According to hybrid DFT (HSE06), tetragonal CaHgZn<sub>2</sub>S<sub>4</sub> in #121 has a computed energy gap of 2.64 eV. At the hybrid DFT (HSE06) level, Rb2GeS3 in C2/m shows a computed energy gap of 3.39 eV. According to hybrid DFT (HSE06), rhombohedral BiScB<sub>2</sub>O<sub>6</sub> in R-3, #148 has a computed energy gap of 5.16 eV. At the DFT (r2SCAN) level, tetragonal RhNi<sub>4</sub> in I4/mmm, #139 shows a computed energy gap of 0.00 eV. At the hybrid DFT (HSE06) level, monoclinic Zn<sub>4</sub>Sr<sub>9</sub>Li<sub>2</sub>O<sub>14</sub> in C2/m, #12 shows a computed energy gap of 3.69 eV. According to hybrid DFT (HSE06), Ho3ScO6 in Ia-3 (remark: 4f levels left out) has a computed energy gap of 5.39 eV. At the hybrid DFT (HSE06) level, monoclinic MgSr<sub>2</sub>TeO<sub>6</sub> in C2/m, #12 shows a computed energy gap of 4.66 eV. According to hybrid DFT (HSE06), cubic Rh<sub>2</sub>AgS<sub>4</sub> in Fd-3m, #227 has a computed energy gap of 0.00 eV. According to hybrid DFT (HSE06), tetragonal SnIn<sub>2</sub>Se in I-42d, #122 has a computed energy gap of 0.00 eV. At the DFT (r2SCAN) level, Rb3SbSe3 in P213 shows a computed energy gap of 2.68 eV. At the evGW0 level, monoclinic Zn<sub>2</sub>TeO<sub>5</sub> in C2/c, #15 shows a computed energy gap of 3.91 eV. At the DFT (r2SCAN) level, triclinic Ga<sub>2</sub>Pd<sub>13</sub> in P-1, #2 shows a computed energy gap of 0.00 eV. According to DFT (r2SCAN), Sr2Cu3O5 in Cmmm has a computed energy gap of 0.60 eV. According to r²SCAN+rVV10, trigonal Ge<sub>3</sub>TeSe<sub>2</sub> in P-3m1, #164 has a computed energy gap of 0.00 eV. According to hybrid DFT (HSE06), Cu6CrO8 in Fm-3m has a computed energy gap of 1.52 eV. At the hybrid DFT (HSE06) level, NaGaTe2 in No. 140 shows a computed energy gap of 0.86 eV.